the reaction Hf(NH2)F* → Hf(NH)F* + H* on Hf/N-terminated HfN(100) was studied in harmonic transition-state theory on r2SCAN+rVV10//rev-vdW-DF2 (remark: the same calculation in rev-vdW-DF2 missed its lab check on barriers; the barrier may be too low, as DFT didn't follow the whole path), where its log10 of the forward rate constant in s⁻¹ at 200 °C equals 5.0, its log10 of the forward rate constant in s⁻¹ at 300 °C equals 6.4, its log10 of the forward rate constant in s⁻¹ at 400 °C equals 7.4 and its log10 of the reverse rate constant in s⁻¹ at 300 °C, per site at unit coverages equals 0.3. the reaction Ir(EtCp)* + O* → Ir* + cyclo[C(CH2CH3)(O)CHCHCHCH]* on Ir(100) was studied in harmonic transition-state theory on RPBE//rev-vdW-DF2 (remark: only an estimate, as no saddle converged), where its log10 of the forward rate constant in site⁻¹ s⁻¹ at 200 °C and unit coverages equals -20.7, its log10 of the forward rate constant in site⁻¹ s⁻¹ at 300 °C and unit coverages equals -15.0, its log10 of the forward rate constant in site⁻¹ s⁻¹ at 400 °C and unit coverages equals -10.9 and its log10 of the reverse rate constant in s⁻¹ at 300 °C, per site at unit coverages equals -2.6. H2O2* → OOH* + H*, Rh(111), 2.5 Me-amd nm⁻² precoverage (1.57 nm² cell, Me-amd: N,N'-dimethylacetamidinate) was studied in harmonic transition-state theory on RPBE//rev-vdW-DF2 (remark: may be too fast, as any rise to the separated fragments isn't counted; a reactant or product has no intact minimum), where its log10 of the forward rate constant in s⁻¹ at 200 °C equals 5.7, its log10 of the forward rate constant in s⁻¹ at 300 °C equals 6.8 and its log10 of the forward rate constant in s⁻¹ at 400 °C equals 7.6. the reaction SiH3Cl* → SiH2Cl* + H* on Co/Si-terminated CoSi(100) precovered with 3.4 CO per nm² (1.17 nm² cell) was studied in harmonic transition-state theory on rev-vdW-DF2 (remark: this method missed its lab check on clean surfaces' barriers; it may split as it lands), where its log10 of the forward rate constant in s⁻¹ at 200 °C equals 10.4, its log10 of the forward rate constant in s⁻¹ at 300 °C equals 10.9 and its log10 of the forward rate constant in s⁻¹ at 400 °C equals 11.3. Within harmonic transition-state theory on rev-vdW-DF2, the reaction MoH2Cp2* → MoH2(Cp)* + (Cp)* on Si-terminated tetragonal MoSi2(112) precovered with 3.0 (Cp) per nm² (in-plane cell area 1.65 nm²) (remark: this method missed its lab check on clean surfaces' barriers; the saddle has no imaginary mode on a rigid slab; the search may have missed a lower arrangement of the layer; a lower path may have been missed; DFT didn't follow the whole path; may be too fast, as any rise to the separated fragments isn't counted) is found to have a log10 of the forward rate constant in s⁻¹ at 200 °C of -5.2, a log10 of the forward rate constant in s⁻¹ at 300 °C of -1.8, a log10 of the forward rate constant in s⁻¹ at 400 °C of 0.5 and a log10 of the reactive sticking coefficient at 300 °C, neglecting site blocking by the layer of -12.6. Within harmonic transition-state theory on RPBE//rev-vdW-DF2, the NH* to H* + N* step over Al-terminated D023 ZrAl3(110) is found to have a log10 of the forward rate constant in s⁻¹ at 200 °C of -0.7, a log10 of the forward rate constant in s⁻¹ at 300 °C of 1.8, a log10 of the forward rate constant in s⁻¹ at 400 °C of 3.5 and a log10 of the reverse rate constant in s⁻¹ at 300 °C, per site at unit coverages of 3.0. the reaction Ni(CH2CHCH2)(Cp)* + H* → Ni(Cp)* + CH3CHCH2* on Ni/Si-terminated NiSi(111) precovered with 2.6 H per nm² (1.16 nm² cell) was studied in harmonic transition-state theory on r2SCAN+rVV10//rev-vdW-DF2 (remark: the same calculation in rev-vdW-DF2 missed its lab check on clean surfaces' barriers; the layer rearranges into a higher form than its reference, and a lower one may exist; the path may rise further; only an estimate, as no saddle converged; may be too fast, as any rise to the separated fragments isn't counted), where its log10 of the forward rate constant in site⁻¹ s⁻¹ at 200 °C and unit coverages equals 5.5, its log10 of the forward rate constant in site⁻¹ s⁻¹ at 300 °C and unit coverages equals 6.7 and its log10 of the forward rate constant in site⁻¹ s⁻¹ at 400 °C and unit coverages equals 7.5. the N2O* → N2* + O* step on the (0001) facet of Ru precovered with 1.3 DMBD per nm² (1.59 nm² cell, dmbd: 2,3-dimethylbutadiene) was studied in harmonic transition-state theory on optB88-vdW//rev-vdW-DF2 (remark: the same calculation in rev-vdW-DF2 missed its lab check on clean surfaces' barriers), where its log10 of the forward rate constant in s⁻¹ at 200 °C equals 12.9, its log10 of the forward rate constant in s⁻¹ at 300 °C equals 13.0, its log10 of the forward rate constant in s⁻¹ at 400 °C equals 13.1, its log10 of the reverse rate constant in s⁻¹ at 300 °C, per site at unit coverages equals -13.6 and its log10 of the reactive sticking coefficient at 300 °C, neglecting site blocking by the layer equals 0.0. Within harmonic transition-state theory on rev-vdW-DF2, SiCl3* → SiCl2* + Cl* on Si/Ti-terminated Ti5Si3(0001) (remark: this method missed its lab check on barriers; the program warned about an electronic state; the barrier may be too low, as DFT didn't follow the whole path) is found to have a log10 of the forward rate constant in s⁻¹ at 200 °C of 6.3, a log10 of the forward rate constant in s⁻¹ at 300 °C of 7.5, a log10 of the forward rate constant in s⁻¹ at 400 °C of 8.3 and a log10 of the reverse rate constant in s⁻¹ at 300 °C, per site at unit coverages of -5.4. Within harmonic transition-state theory on RPBE//rev-vdW-DF2, the elementary step MoOF4* + * → MoOF3* + F* on Mo(321) (remark: it probably has a faster way to split; no saddle, as the path falls straight to the products; further bonds break past the saddle) is found to have a log10 of the forward rate constant in s⁻¹ at 200 °C of 11.9, a log10 of the forward rate constant in s⁻¹ at 300 °C of 12.1, a log10 of the forward rate constant in s⁻¹ at 400 °C of 12.2, a log10 of the reverse rate constant in s⁻¹ at 300 °C, per site at unit coverages of -0.6 and a common logarithm of the reaction probability per molecule striking the surface from the gas at 300 °C of 0.0. the reaction ScCp3* → ScCp2* + (Cp)* on Al/Sc-terminated Al3Sc(111) precovered with 6.9 CH3 per nm² (2.03 nm² cell) was studied in harmonic transition-state theory on optB88-vdW//rev-vdW-DF2 (remark: the same calculation in rev-vdW-DF2 missed its lab check on clean surfaces' barriers; the surface itself rearranges; the layer rearranges into a higher form than its reference, and a lower one may exist; only an estimate, as no saddle converged; may be too fast, as any rise to the separated fragments isn't counted), where its log10 of the forward rate constant in s⁻¹ at 200 °C equals 4.2, its log10 of the forward rate constant in s⁻¹ at 300 °C equals 5.4 and its log10 of the forward rate constant in s⁻¹ at 400 °C equals 6.3. Within harmonic transition-state theory on r2SCAN+rVV10//rev-vdW-DF2, cyclo[CH(SiH2)CHCHCHCH]* decomposition to (Cp)* and SiH2* over Si-terminated HfSi(210) (indexed with b < c < a) (remark: the same calculation in rev-vdW-DF2 missed its lab check on barriers) is found to have a log10 of the forward rate constant in s⁻¹ at 200 °C of 9.5, a log10 of the forward rate constant in s⁻¹ at 300 °C of 10.3, a log10 of the forward rate constant in s⁻¹ at 400 °C of 10.9 and a log10 of the reverse rate constant in s⁻¹ at 300 °C, per site at unit coverages of 3.5.